[PET-OMAD-S (machine-learned potential)] Si₇C (space group I-42m), point defect Va_{Si}× (site 2 of 3), Si-rich environment, 32 atoms per supercell: E_form = 3.05 eV